compound & system & functional & remark & result \\
\hline
Si(111) surface with each topmost Si atom bonded to one H atom & etch step (*Si)SiH2F + H2O(g) → *SiH + SiH2F(OH)(g) (H2O breaking the last Si-Si back bond), 1.15 nm² surface cell & HSE06-D3(BJ)//r2SCAN+rVV10 & not checked against measurements & binding energy of the reactant to the surface (negative if bound) -0.19 eV; reaction energy from separated reactants to separated products -0.64 eV; reaction energy ΔEr (free reactants to adsorbed products, desorption excluded) -0.89 eV; E_des of the gaseous product 0.26 eV \\
α-cristobalite SiO2(101) with 4.9 single silanols per nm² & reaction O-Hf(C5H5)(NMe2)2* + O3 → O-Hf(C5H5)(NMe2)(NMeCH2-OOOH)* (oxidant's insertion; following O-H* + HfCp(NMe2)3 → O-Hf(C5H5)(NMe2)2* + HNMe2; the grafted Hf is bonded to one O of the surface), 1.63 nm² cell & RPBE//r2SCAN+rVV10 & not checked against measurements; an electron probably moves on adsorption; the surface has already gained unpaired spins & binding energy before reaction (negative if bound) -0.03 eV \\